Calculated properties

monoclinic zirconium oxide, Sc_Zr–C_O center, charge 0, spin 1/2, on the O site with 3 Zr at a mean 2.09 Å, about C1 symmetry, nucleus: Sc with 6 O at 2.07 to 2.26 Å and 1 C at 2.30 Å, part of the defect, 2.3 Å from the atom with the most spin / HSE06 hybrid DFT (remark: transition-metal guests' couplings missed their lab check; this charge is never the stable one) / principal ⁴⁵Sc hyperfine value (smallest in size) -4.92 MHz / principal ⁴⁵Sc hyperfine value (middle in size) -8.79 MHz / principal ⁴⁵Sc hyperfine value (largest in size) 17.9 MHz / core-polarization part of the isotropic ⁴⁵Sc hyperfine coupling -7.10 MHz
gallium mononitride, Sc_Ga–As_N center, charge +2, spin 1, about Cs symmetry, nucleus: Sc with 4 N at 2.04 to 2.26 Å, 1 As at 2.52 Å and 3 Ga at 2.73 Å, part of the defect, 2.52 Å from the atom with the most spin / HSE06 hybrid DFT (remark: transition-metal guests' couplings missed their lab check) / principal ⁴⁵Sc hyperfine value (smallest in size) -10.9 MHz / principal ⁴⁵Sc hyperfine value (middle in size) -11.1 MHz / principal ⁴⁵Sc hyperfine value (largest in size) -13.3 MHz / core-polarization part of the isotropic ⁴⁵Sc hyperfine coupling 0.42 MHz